Calculated properties

## Pd₂Co₇ (P-31m)
r²SCAN results
density of states within about 0.2 eV of the Fermi energy: 0.775 states/eV per atom
spin polarisation near the Fermi level: -67.01 %
maximum local spin moment: 2.090 Bohr magnetons

## InAl₂PtSr₃Ge₂ (Amm2)
r²SCAN results
density of states within about 0.2 eV of the Fermi energy: 0.401 states/eV per atom

## La₂SbO₂ (I4/mmm), keeping the Y₂SbO₂ lattice
r²SCAN results
density of states within about 0.2 eV of the Fermi energy: 0.154 states/eV per atom

## Pb₃BaS₄ (Cmmm)
AM05 results
remark: doubtful
average electron effective mass: 0.18 m0